Simulation summary

rev-vdW-DF2 gives HfTiSe2Te2 [P-3m1] (remark: doubtful) a near-Fermi-level density of states (DOS, window half-width ≈ 0.2 eV) of 0.488 states/eV per atom.
rVV10 predicts that C12H20CoN2O12 [C2/m] (at 0.5 GPa) has a length of lattice vector a of 11.91 Å, a lattice parameter b of 9.390 Å, a length of lattice vector c of 7.572 Å, a crystal density of 1.742 g cm⁻³, a mean nearest-neighbour (NN) spacing of 1.129 Å and a shortest C–neighbor distance in the first coordination shell of 1.086 Å.
DFT (PBEsol) predicts that HfTiO4 [P-421m] (-0.5% biaxial strain in the (001) plane) has a length of lattice vector a of 4.680 Å, a length of lattice vector c of 6.169 Å, a crystal density of 7.137 g cm⁻³, a mean nearest-neighbour (NN) spacing of 1.968 Å, a shortest Ti–neighbor distance in the first coordination shell of 1.943 Å and a maximum distance from Ti to its first-shell neighbors of 1.992 Å. In experiments on unstrained HfTiO4 (Pbcn), the density is 7.21 g/cm³.
DFT (r2SCAN) predicts that Ga5Sb3As2 [C2, monoclinic] has a V/N of 26.3 Å³ per atom.